Calculated properties

a single Ag adatom at a close-packed step of Al(100) was studied in RPBE, where its relative energy of the lower-edge step site (terrace = 0) equals -0.112 eV.

Within LAK on r2SCAN geometries, an In atom (neighbours O at 2.12, 2.13, 2.18 and 2.32 Å; nearest metal Ga at 2.97 Å; 1.69 Å from the defect) with the most spin in its sphere at an O vacancy with one H 3.1 Å away (charge 0; as H on metal; the missing O was bonded to 1 In, 1 Ga and 1 Zn; the metals nearest to the vacant site are In at 1.7 Å, Zn at 2.2 Å, Zn at 3.2 Å, In at 3.4 Å and Ga at 3.4 Å) in InGaZnO4 (amorphous, low density, 4.75 g/cm³) (remark: not checked against measurements; a learned potential made the glass; the isotropic part lacks core polarization; this form is never the stable one in HSE06) is found to have an isotropic ¹¹⁵In HFCC of 5640 MHz, a ¹¹⁵In hyperfine coupling tensor principal component (smallest in magnitude) of 5537 MHz, a ¹¹⁵In hyperfine interaction along the principal axis of second-strongest coupling of 5543 MHz and a ¹¹⁵In hyperfine interaction along the principal axis of strongest coupling of 5839 MHz.

One impact of a neutral 25 eV Kr atom on F/Si(100) at a coverage of 13.5 atoms/nm² (starting from the clean p(2×2) buckled-dimer surface) (incident along the surface normal, aim point 0.1 Å from the topmost Si, trajectory 1.30 Å from one F (0.8 Å above the top) and 1.50 Å from another F (0.6 Å above the top), T = 0 K) was studied in r2SCAN+rVV10 on r2SCAN geometries (remark: not checked against measurements; the slab is thin for this impact; one trajectory, not a mean), where its energy of the relaxed post-impact slab and all outgoing species at rest, relative to the initial slab plus the isolated projectile equals 4.31 eV.

The band of the Si-O stretch of OH bonded to Si (mixed with the bend of OH bonded to Si; motion of the slab's own bonds; one mode per cell) at the reacting site before the step O-Hf(OMe)3* + H2S → O-Hf(OMe)2(SH)* + MeOH (earlier: Hf(OMe)4 monomer binds at O-H and loses OMe as MeOH) on hydroxylated α-cristobalite SiO2(101) (single silanols, 4.9 OH/nm²) (A_cell = 1.6 nm²) was studied in r2SCAN+rVV10 (remark: not checked against measurements), where its out-of-plane IR intensity per cell equals 1.0 km/mol.

Within RPBE//r2SCAN+rVV10, the reaction ZnCl* + F* + SiCl4(g) → ZnCl2* + SiFCl3(g) at a top Zn atom (originally bonded to 5 F) on ZnF2 surface with (101) orientation (A = 1.32 nm² per surface cell) (remark: not checked against measurements; a state may be metastable) is found to have a ligand uptake energy (negative = exothermic) of -0.59 eV.

a bilayer of SnSSe (Se-Sn-S from the bottom) on GaSe sliding from AbbA BcA to AbbA CaB stacking (stacking listed bottom to top, anions in uppercase, layers strained to a common in-plane lattice constant) was studied in rev-vdW-DF2 (remark: not checked against measurements), where its in-plane lattice parameter a equals 3.771 Å, its change in the potential step ΔV = V(vacuum above) − V(vacuum below) equals 67.1 mV and its half the magnitude of the change in 2D out-of-plane polarization on switching equals 0.297 pC/m.

The bound P–vacancy pair, with the vacancy on the Rh site, in rhodium silicide in Pnma (P coordination: 5 Rh + 3 Si, one Si atom shifted from Si site to Rh site) was studied in DFT-r2SCAN, where its smallest ħω of the three localized P modes in a rigid host lattice equals 34 meV, its intermediate ħω of the three localized P modes in a rigid host lattice equals 41 meV and its ħω_max of the three P modes (fixed host) equals 46 meV.

TiO2:Y,Cl (rutile, 1 Y_Ti + 1 Cl_O in 16 f.u.) (stress-free Cm structure, most stable atomic arrangement found) was studied in r2SCAN+rVV10 (remark: not checked against measurements; the rutile cell can't hold a distortion that may lower it), where its average length of the bonds to titanium equals 1.938 Å, its shortest Ti bond length equals 1.781 Å, its effective co-ordination number of titanium equals 5.4, its largest deviation of Ti from its ideal lattice site equals 0.45 Å, its average length of the bonds to yttrium equals 2.207 Å and its shortest Y bond length equals 2.183 Å.

An O atom (bonded to 4 In at 2.23 to 2.30 Å) in amorphous indium gallium zinc oxide with an atomic ratio of In:Ga:Zn = 3:1:1 (undefected host, quenched structure no. 7) was studied in HSE06 on r2SCAN geometries (remark: such values missed their lab check; a learned potential made the glass), where its ¹⁷O quadrupole coupling C_Q (eQV_zz/h) equals 2.73 MHz.

Within LAK on r2SCAN geometries, an O atom (bonded to 4 In; 2.32 Å from the defect) at an O vacancy (charge +2; the missing O was bonded to 4 In; nearest metals In at 2.2 Å, In at 2.4 Å, In at 2.6 Å, In at 2.7 Å and In at 3.5 Å) in amorphous In-Ga oxide (In:Ga = 2:1) (remark: such values missed their lab check; a learned potential made the glass) is found to have a ¹⁷O quadrupole coupling C_Q (eQV_zz/h) of -3.37 MHz.

Pt on B's site in zinc-blende BP in F-43m was studied in G₀W₀@r2SCAN + r2SCAN relaxation energies (remark: spin-orbit coupling matters here, and is left out; less sure for a partly filled d or f shell; a charge may not be stable; not converged with the cell's size; not checked against measurements), where its (2+/+) defect level above the top of the valence band equals 0.14 eV.

An O atom (bonded to 1 In and 2 Ga at 1.82 to 2.11 Å) in amorphous In-Ga oxide (In:Ga = 1:1) (defect-free, quenched sample 6) was studied in DFT-r2SCAN (remark: such values missed their lab check; a learned potential made the glass), where its ¹⁷O quadrupole coupling C_Q (eQV_zz/h) equals 4.57 MHz and its electric field gradient asymmetry parameter equals 0.59.

Within r2SCAN on HSE06 geometries, the La_Hf–W_Hf center in monoclinic hafnium oxide (charge +2, spin 1/2, about C1 symmetry, nucleus: O with 3 Hf at 2.04 to 2.14 Å, 2.83 Å from the atom with the most spin) (remark: in a test radical the isotropic part was over 25% off the all-electron value) is found to have a ¹⁷O A_iso of -3.78 MHz and a uniaxial hyperfine constant b of the oxygen-17 nucleus (A∥ = a + 2b) of -3.63 MHz.

Within rev-vdW-DF2, the reaction Ni(acac)2* → Ni(CH3C(O)CHC(CH2)O)(acac)* + H* on Al-terminated Ni2Al3(10-11) (acac: acetylacetonate) is found to have a d(C–H) at the transition state for the bond being cleaved of 1.65 Å, a modulus of the imaginary harmonic frequency of the transition structure on a rigid slab of 921 cm-1, a net adsorbate charge at the transition state from Bader analysis of -5.35 e and a change in forward activation energy on including zero-point energy of -0.17 eV.

the Ti(CH3)Cl3(a) → Ti(CH3)Cl2(a) + Cl(a) step on the C49-TiSi2(021) slab terminated by Si (bulk cell with a < c < b) was studied in harmonic transition-state theory on r2SCAN+rVV10//rev-vdW-DF2 (remark: the same calculation in rev-vdW-DF2 missed its lab check on barriers; an adsorbed state has a lower form, perhaps behind a barrier; DFT didn't follow the whole path), where its log10(kf/s⁻¹) at 200 °C equals 10.8, its log10(kf/s⁻¹) at 300 °C equals 11.0 and its log10(kf/s⁻¹) at 400 °C equals 11.2.

Within DD-RSH-CAM, a Mo_Zn center in zincblende zinc sulfide in F-43m (remark: less sure for a partly filled d or f shell) is found to have a (2+/+) defect level above the top of the valence band of 1.41 eV, a (2+/+) defect level below the bottom of the conduction band of 2.68 eV, a (+/0) defect level above the top of the valence band of 2.35 eV, a (+/0) defect level below the bottom of the conduction band of 1.74 eV, a (0/−) defect level above the top of the valence band of 3.48 eV and a (0/−) defect level below the bottom of the conduction band of 0.62 eV.

An In atom (with a share of the trapped electrons; neighbours O at 2.12, 2.19 and 2.28 Å; H at 2.18 Å; nearest metal In at 2.87 Å; 2.06 Å from the defect) at an O vacancy holding one H (charge -1; as H on metal; the missing O was bonded to 1 In and 2 Ga; nearest metals Ga at 1.8 Å, In at 2.1 Å, Ga at 2.4 Å, In at 3.0 Å and Ga at 3.6 Å) in amorphous indium-gallium oxide (1:2 In:Ga) was studied in HSE06 ΔSCF on r2SCAN geometries (remark: not checked against measurements; a learned potential made the glass; it may ionize in a larger cell; metals trap two of the electrons, and in HSE06 such forms are almost never as stable as charge +1; without the cell's charged background, about 0.2 eV higher per unit of positive charge), where its indium 3d core-level binding energy minus its mean value in the film without defects equals -0.75 eV.

An O atom (bonded to 1 Ga and 3 Zn; 3.62 Å from the defect) at an O vacancy (charge +2; the missing O was bonded to 1 Ga and 3 Zn; nearest metals Zn at 2.3 Å, Zn at 2.5 Å, Zn at 2.6 Å, Ga at 2.8 Å and Zn at 3.2 Å) in amorphous indium gallium zinc oxide with an atomic ratio of In:Ga:Zn = 1:3:6 was studied in DFT-r2SCAN (remark: not checked against measurements; a learned potential made the glass; includes a lasting rearrangement of the glass; without the cell's charged background, about 0.2 eV higher per unit of positive charge; with the core hole its sign may differ), where its initial-state ΔBE(O 1s) vs. the O mean in the defect-free film equals 0.14 eV and its initial-state contribution to the O 1s binding energy shift, referenced to the same atom with no defect present equals 0.31 eV.

AlH adsorbed on Al/Ru-terminated RuAl(110) was studied in optB88-vdW//rev-vdW-DF2 (remark: the same calculation in rev-vdW-DF2 missed its lab check), where its formation energy using bulk aluminum and the gas-phase H2 molecule as references equals -1.30 eV.

The band of the Al-O stretch of OH bonded to two Al (3 modes per cell) at the reacting site after the step O-H* + HfBr4 → O-HfBr3* + HBr on hydroxylated (0001) surface of α-Al2O3 at a bridging OH coverage of 15.3 nm⁻² (A_cell = 1.4 nm²) was studied in DFT-PBEsol (remark: the product may have lower forms), where its ⟨d⟩ of the stretching bonds equals 1.808 Å.

Within DFT-HSE06, missing O atom near the interface of a SiO2 film on Si(110) (5.1 Å into a-SiO2 from interface 1, 2 Si neighbors, EF = E_VBM(Si), O2 molecule reference) (remark: one site in one model; not checked against measurements) is found to have a formation energy (q = 0) of 5.45 eV.

Within RPBE//r2SCAN+rVV10, the reaction Pd(THF)2* + 2 Cl* → Pd vacancy + PdCl2(THF)2(g) at a top Pd atom (originally bonded to 4 Cl) on (110) surface of α-PdCl2 (A = 1.55 nm² per surface cell) (remark: not checked against measurements; a state may be metastable) is found to have a desorption energy of the etching product of 0.16 eV.

Within PBEsol + non-self-consistent spin-orbit coupling on rescaled r2SCAN geometries, zirconium disilicide in Cmcm (remark: not checked against measurements) is found to have an area-normalized bulk ballistic conductance G_bal/A along [100] at 300 K of 0.340 ×10¹⁵ S/m².

An O atom (bonded to 3 Ga; 3.53 Å from the defect) (the lower in shift of 2 such) at interstitial H (charge -1; as a hydroxyl; nearest metals Ga at 2.4 Å, Ga at 2.4 Å, Ga at 2.5 Å, Ga at 3.0 Å and Ga at 3.2 Å) in Ga2O3 (amorphous) was studied in DFT-r2SCAN (remark: not checked against measurements; a learned potential made the glass; metals trap two of the electrons; without the cell's charged background, about 0.2 eV higher per unit of positive charge; with the core hole its sign may differ), where its initial-state ΔBE(O 1s) vs. the O mean in the defect-free film equals -0.32 eV and its initial-state contribution to the O 1s binding energy shift, referenced to the same atom with no defect present equals -0.05 eV.